Calculated properties

[DFT-LDA] rhombohedral BaTiO3 in R3m, -1.5% uniaxial strain along [0001]: calculated bandgap energy = 2.42 eV; vs experiment: unstrained BaTiO3 (P4mm): band gap 3.1 eV (single crystal)
[PW91] MoN5Zr4 in #166, at the lattice parameters of Ti4MoN5: calculated bandgap energy = 0.00 eV